DFT results

Na3La2PuS6 (C2/m) | r2SCAN+rVV10 | mean electron effective mass 21.00 m_e
Cs₂GeMgS₄ (Fddd) | r2SCAN+rVV10 | mean electron effective mass 0.97 m_e
C₈H₁₃NO₃ (P1̄) | r2SCAN+rVV10 | mean electron effective mass 3.90 m_e
C12H16F6N2O4V2 (P-1) | r2SCAN+rVV10 | mean electron effective mass 27.00 m_e
CrCuO₄ (Imma) | r2SCAN+rVV10 | mean electron effective mass 5.30 m_e
CuLaS₂SrTe (Cmcm) | r2SCAN+rVV10 | mean electron effective mass 0.80 m_e
O₆ScY₃ (Ia3̄) | DFT (r2SCAN) | mean electron effective mass 0.74 m_e
F₈MoPb₂Rb (P2/m) | r2SCAN+U | mean electron effective mass 0.87 m_e
Ag₂F₈SrTi (P2/m) | DFT (r2SCAN) | mean electron effective mass 6.80 m_e
C₄H₄Mn₃O₁₀P₂ (P1̄) | r2SCAN+U+rVV10 | mean electron effective mass 4.60 m_e
CaGa₃LaS₇ (P2₁) | DFT (r2SCAN) | mean electron effective mass 0.81 m_e
C22H14Cl2O (Pc) | r2SCAN+rVV10 | mean electron effective mass 4.50 m_e
GaO₈PaV₂ (Cmmm) | DFT (r2SCAN) | mean electron effective mass 15.00 m_e
B₅CaNa₃O₁₀ (P1̄) | DFT (r2SCAN) | mean electron effective mass 0.57 m_e
O₆Rb₂TeZn₂ (C2/m) | DFT (r2SCAN) | mean electron effective mass 0.40 m_e
C₁₃H₁₀O₄ (P1̄) | r2SCAN+rVV10 | mean electron effective mass 5.40 m_e
Br₃CsGa (P2₁/c) | r2SCAN+rVV10 | mean electron effective mass 1.70 m_e
B₆Ba₈N₁₂Sr (Pm3̄m) | DFT (r2SCAN) | mean electron effective mass 0.48 m_e
AgAsGeO₅ (C2/c) | DFT (r2SCAN) | mean electron effective mass 0.32 m_e
AlAsFNaO₄ (C2/c) | DFT (r2SCAN) | mean electron effective mass 0.49 m_e
Bi₂Cs₂Se₅Zn (Pnma) | r2SCAN+rVV10 | mean electron effective mass 0.41 m_e
ordered Hg₀.₅Cd₀.₅GeO₃ (C2/c) | DFT (r2SCAN) | mean electron effective mass 0.36 m_e
BrGeLaZn (R3̄m) | r2SCAN+rVV10 | mean electron effective mass 0.60 m_e
CdLu₂Se₄ (Fd3̄m) | r2SCAN+rVV10 | mean electron effective mass 0.21 m_e